First-principles data

formula & space group & theory & remark & net magnetic moment [μB per atom] \\
\hline
monoclinic barium bismuthate & C2/m & r2SCANh & - & 0.00 \\
defect chalcopyrite cadmium indium telluride & I$\bar{4}$ & DFT-HSE06 & - & 0.00 \\
CeTc$_4$P$_2$ & Cmmm & DFT-PBE & - & 0.04 \\
COSCl2 & P21/c & r2SCAN+D4 & - & 0.00 \\
La$_2$NiO$_4$ & Cmce & DFT-PBE & - & 0.00 \\
strontium disulfate & C2/c & DFT-PBE & - & 0.00 \\
CoBrCl & Pna2$_1$ & r2SCAN+U+rVV10 & - & 0.00 \\
CsCrF4 & C2/c & r2SCAN+U+rVV10 & the magnetic order is undecided & 0.50 \\
LiAsSe$_2$ & Pnma & DFT-r2SCAN & - & 0.00 \\
PbNi3O6 & C2/m & DFT-r2SCAN & - & 0.00 \\
CeRuTe & F$\bar{4}$3m & DFT-r2SCAN & - & 0.00 \\
La$_3$Mg$_4$Cd$_4$ & R$\bar{3}$m & DFT-r2SCAN & the magnetic order is undecided & 0.04 \\
K$_2$FeN$_2$ & I4/mmm & DFT-r2SCAN & - & 0.00 \\
Pd$_5$In$_4$ & P$\bar{3}$m1 & DFT-r2SCAN & - & 0.00 \\
PrRe$_4$Si$_2$ & Pnnm & DFT-PBE & 4f moments left out & 0.00 \\
LaOsTcO$_6$ & P$\bar{3}$1c & DFT-r2SCAN & - & 0.00 \\
Li$_5$PSe & P4/mmm & DFT-r2SCAN & - & 0.00 \\
Sc2OsGa & Fm-3m & DFT-r2SCAN & - & 0.00 \\
Ca2MgCu3As3 & P63/mmc & r2SCAN+rVV10 & - & 0.00 \\
Cs2AgWBr6 & Fm-3m & r2SCAN+rVV10 & - & 0.00 \\
BiInSe$_3$ & Pnma & r2SCAN+rVV10 & - & 0.00 \\
beta-lithium vanadyl arsenate & - & r2SCAN+U & - & 0.00 \\
RaGe$_3$ & P6$_3$/mmc & DFT-r2SCAN & - & 0.00 \\
RhPS$_4$ & C2/m & DFT-PBE & - & 0.00 \\
K$_2$CaMgBi$_2$ & Pmc2$_1$ & r2SCAN+rVV10 & - & 0.00 \\
LiEuGaS3 & C2/m & DFT-r2SCAN & the magnetic order is undecided & 1.17 \\
RaThBr$_6$ & P4$_2$/mcm & r2SCAN+rVV10 & - & 0.00 \\
ZrBe5 & P6/mmm & DFT-r2SCAN & - & 0.00 \\
K$_4$BeAs$_2$ & R$\bar{3}$m & DFT-PBE & - & 0.00 \\
K$_4$Mo$_3$Re$_6$O$_{27}$ & P3m1 & DFT-r2SCAN & - & 0.00 \\
LiSi2N3 & Cmc21 & DFT-HSE06 & - & 0.00 \\
Zn$_3$NiO$_4$ & Cm & r2SCAN+U & - & 0.00 \\